Simulation summary

When Mg4Mo2O9 [C2/c] is calculated with r2SCAN+U, the largest local moment is 0.49 μ_B, the volume magnetization μ0M is 0.15 T and the energy gain of the FM state over the most stable alternative spin configuration is 1 meV per magnetic atom. When interstitial O in Li2TaNbO6 [R3] is calculated with the study of a defect in HSE06 (with r2SCAN's lattice and size correction), the depth of the defect donor level from the conduction band edge (HSE06 hybrid functional) is 3.56 eV, the HSE06 defect acceptor level above the VBM is 2.89 eV and the deepest defect level from the nearest band edge (HSE06) is 2.26 eV. When Sr2FeO3 [Immm] is calculated with r2SCAN, the shear elastic modulus is 58 GPa and the E-modulus is 147 GPa. We ran band alignment in G0W0 (on r2SCAN's bands) on the (101) surface of melilite-type Ba2ZnGe2O7 (remark: about 1.2 eV more on a face of like energy) and found that its G₀W₀ ionisation potential (IP) is 7.49 eV, its electron affinity from one-shot GW is 1.48 eV and its Ev(CdTe) − Ev (G0W0, lowest-energy facet) is 1.20 eV. We ran r2SCAN on ZrSnO4 [P2/c] and found that its ion-clamped dielectric constant is 4.38, its frequency of the lowest-lying optic mode at the zone centre is 135 cm^-1, its maximum zone-center phonon frequency with LO-TO splitting is 753 cm^-1 and its average polar-mode frequency ⟨ω⟩ is 256 cm^-1. We ran r2SCAN on the (111) surface of Cu4TiTe4 [P-43m] (remark: may be polar) and found that its surface energy σ is 0.4 J/m². We ran r2SCAN on the (311) surface of Mg6Cu16Si7 [Fm-3m] and found that its surface energy σ is 1.4 J/m². When Lu2Te3 [Fddd] is calculated with HSE06, the calculated Eg^dir is 1.23 eV and the calculated band gap including spin-orbit coupling is 0.87 eV. We ran r2SCAN+rVV10 on the (001) surface of PbSnS2 [P2_1/m] and found that its surface energy σ is 0.2 J/m². We ran r2SCAN+rVV10 on the (010) surface of ordered Si2Te0.5S0.5 [P2/c] and found that its electron work function is 4.6 eV. When Rh4GaSi3 [Pm] is calculated with r2SCAN, the current spin polarization P (majority minus minority) is 0.00 %, the minimum plasma energy ħω_p over all directions is 2.10 eV, the ħω_p (largest principal component) is 3.46 eV, the ρλ figure of merit is 24.6 10⁻¹⁶ Ω m², the (ρλ)_min (best transport axis) is 16.8 10⁻¹⁶ Ω m² and the ρ0λ along the worst transport axis is 34.7 10⁻¹⁶ Ω m². When ThIrGa [P-62m] is calculated with r2SCAN, the shear elastic modulus is 49 GPa and the E-modulus is 131 GPa. We ran DD-r2SCANH with spin-orbit coupling on ZnBe3Te4 [I-42m] and found that its calculated band gap is 2.8 eV. When InIr2O6 [P2_1/m] is calculated with SCAN, the heat of formation is -1.1 eV per atom. We ran r2SCAN on MgFe47Ge16 [I4/mmm] and found that its shear elastic modulus is 72 GPa and its E-modulus is 188 GPa. We ran r2SCAN+U on MgTiMo(PO4)3 [R3c] (remark: the magnetic order is undecided) and found that its largest local moment is 1.65 μ_B, its volume magnetization μ0M is 0.16 T and its energy gain of the FM state over the most stable alternative spin configuration is 0.0 meV per magnetic atom. We ran r2SCAN+U on the Ni interstitial in BaDyFe4O7 [P1] (remark: with the framework broken) and found that its binding energy of a single interstitial Ni atom is -2.64 eV. We ran r2SCAN+rVV10 on Pt2HgBi [P-6m2] and found that its shear elastic modulus is 32 GPa and its E-modulus is 90 GPa. We ran r2SCAN+rVV10 on CrIn3Al8Sb12 [P1] and found that its heat of formation is -0.2 eV per atom. We ran r2SCAN+rVV10 on InSn6Se8 [R-3] and found that its theoretical density is 5.57 g/cc, its energy relative to competing phases is 122 meV per atom, its cohesive energy is 3.39 eV per atom and its density of states at the Fermi level is 0.38 per eV per atom. We ran RPBE on Hf3Zr2Ge3 [Cmcm] (slab: large) (remark: −1.10 eV and −1.08 eV on other faces) and found that its DFT (RPBE) adsorption energy for H* is -1.35 eV. When the (10-10) surface of Er6MnBi2 [P-62m] is calculated with r2SCAN, the surface energy σ is 0.9 J/m². We ran HSE06 on Ba3Si6O9N4 [P3] and found that its calculated Eg^dir is 6.33 eV. When the (121) surface of Cu2ZnGeTe4 [I-4] is calculated with r2SCAN+rVV10, the surface energy σ is 0.6 J/m².